Calculated properties

NiPdP (space group P-62m)
functional: r2SCAN
lattice constant a: 5.979 Å
unit cell dimension c: 3.627 Å

gas-phase reaction Zr(NMe2)3(OMe) → ZrH(NMe2)3 + HCHO
functional: ωB97M-V//PBE0-D3(BJ)
remark: not checked against measurements
reaction enthalpy ΔHr at T = 298 K: 249.5 kJ mol⁻¹
Gibbs energy change on reaction at 298 K and 1 bar: 208 kJ mol⁻¹
Gibbs energy change on reaction at 500 K and 1 bar: 177 kJ mol⁻¹
Gibbs energy change on reaction at 700 K and 1 bar: 144 kJ mol⁻¹

surface of dried amorphous SiO2, with exposed Si atoms under strain and 1.4 free OH per square nanometre, C atom (bonded to 3 H and C; 1.8 Å below the adsorbate-free surface's top heavy atom) of intact adsorbed Hf(MeCp)2Me(OMe), coverage 0.69 per nm²
functional: PBEsol ΔSCF on r2SCAN+rVV10 geometries
remark: not checked against measurements; one small patch, and a learned potential made the glass; the surface is metastable, as it has a lower form
core-level C 1s binding-energy shift (relative to C bonded to 3 H and C in gaseous Hf(MeCp)2Me(OMe)): -0.69 eV

c-CeO2(110) (fluorite, Fm-3m, free-standing slab, 8 cation layers), with 1 H2O taken up on each face per 42 Å² cell
functional: r2SCAN+rVV10
remark: not checked against measurements; sensitive to the arrangement of H
eff. coordination no., cation layer 1 from the higher-vacuum-level side: 6.0
eff. coordination no., cation layer 2 from the higher-vacuum-level side: 7.8
eff. coordination no., cation layer 3 from the higher-vacuum-level side: 8.0
eff. coordination no., cation layer 4 from the higher-vacuum-level side: 8.0
eff. coordination no., cation layer 5 from the higher-vacuum-level side: 8.0
eff. coordination no., cation layer 6 from the higher-vacuum-level side: 8.0